Simulation summary

With r2SCAN+rVV10, we obtain for the band of the twist of CH2 bonded to C and N (mixed with the wag of CH2 bonded to C and N; the higher in wavenumber of 2 such; one mode per cell) at the reacting site before the step (O)2Hf(NEtMe)2* + H2O → (O)2Hf(NEtMe)(OH)* + HNEtMe (earlier: Hf(NEtMe)4 binds at O-H and loses NEtMe as HNEtMe, then the grafted group loses NEtMe as HNEtMe to another O-H) on amorphous SiO2 with 4.1 OH per nm² (1.5 nm² cell) (remark: such values missed their lab check in r2SCAN+rVV10; one small patch, and a learned potential made the glass) a harmonic wavenumber of 1347 cm^-1.